Compound & Symmetry & System & Method & Remark & Result \\
\hline
wurtzite GaN & P63mc & Mn on Ga's site next to Sc on Ga's site, charge +1, spin 3/2, about Cs symmetry, nucleus: Ga with 4 N at 1.93 to 2.01 Å, 3.15 Å from the atom with the most spin, mean of 2 alike & r2SCAN on HSE06 geometries & - & quadrupole coupling eQVzz/h of ⁶⁹Ga 20.6 MHz; net spin on the atom (in its Voronoi cell) 0.008 electrons \\
intermediate in the gas-phase protonolysis reaction Mo(NH$_2$)$_3$Cl$_2$ + NH$_3$ → Mo(NH$_2$)$_4$Cl + HCl & - & doublet, whose only reacting bonds are the old H-N and the new Mo-N, off the path & ωB97X-D3(BJ) & - & H-Cl distance (bond that the reaction forms) 2.08 Å; H-Cl Mayer bond order (bond that the reaction forms) 0.22 \\
hydroxylated monoclinic HfO2(-111), with 2.3 terminal OH and 2.3 bridging OH per nm² & - & band of the symmetric Mo-F stretch of F bonded to Mo (one mode per cell) at the reacting site after the step O-MoF5* + H2O → O-MoF4(OH)* + HF (earlier: MoF6 binds at O-H and loses F as HF), 1.3 nm² cell & r2SCAN+rVV10 & other bonds also changed, which the equation doesn't show; the product may have lower forms & mean length of the stretching bonds 1.858 Å; Cartesian force constant between the bond's two atoms (along the bond) 22.4 eV/Å² \\
TaN & P$\bar{6}$m2 & Fe diffusion by exchange with a vacancy, N-site substitutional–vacancy pair, vacancy also on the N site & DFT-r2SCAN & not checked against measurements; may not be converged with the cell's size & solute-vacancy binding energy (positive if they attract) 2.67 eV \\
gas-phase reaction InMe2(SiH3) → InMe2 + SiH3 & - & - & a collision-limit estimate on ωB97M(2)//PBE0-D3(BJ) & not checked against measurements & log10 of an upper bound on the high-pressure rate constant in s⁻¹ (200 °C) -11.1; log10 of an upper bound on the high-pressure rate constant in s⁻¹ (300 °C) -6.0; log10 of an upper bound on the high-pressure rate constant in s⁻¹ (400 °C) -2.5 \\
gas-phase dissociative electron attachment e⁻ + Se(NH2)(OtBu) → Se(NH2)⁻ + OtBu & - & - & r2SCAN-D4//ωB97X-D3(BJ) & not checked against measurements & thermochemical threshold energy at 0 K 0.84 eV \\
gaseous Ta(NtBu)F & - & name: (tert-butylimido)fluorotantalum & G0W0@ωB97X-D3(BJ)//ωB97X-D3(BJ) & not checked against measurements; spin-contaminated & binding energy of occupied level 13 (counted from the highest, with levels of like energy grouped) 17.8 eV; binding energy of occupied level 14 (counted from the highest, with levels of like energy grouped) 22.4 eV; binding energy of occupied level 15 (counted from the highest, with levels of like energy grouped) 22.9 eV; binding energy of occupied level 16 (counted from the highest, with levels of like energy grouped) 26.7 eV; binding energy of occupied level 17 (counted from the highest, with levels of like energy grouped) 35.5 eV \\
amorphous In-Ga-Zn oxide (In:Ga:Zn = 1:4:1) & - & O vacancy with one H 3.0 Å away (charge 0; as a hydroxyl; the missing O was bonded to 1 In and 2 Ga; the metals nearest to the vacant site are Ga at 1.4 Å, In at 1.7 Å, Ga at 1.7 Å, Ga at 3.3 Å and Ga at 3.4 Å) & HSE06 on r2SCAN geometries & not checked against measurements; a learned potential made the glass; it may ionize in a larger cell & standard deviation of the whole ESR pattern from In, Ga and H hyperfine splittings 425.0 mT; standard deviation of the whole ESR pattern from In, Ga and H hyperfine splittings (without the nucleus that adds most) 79.6 mT; participation ratio of the spin (as a share of a cell of about 170 atoms) 0.037 \\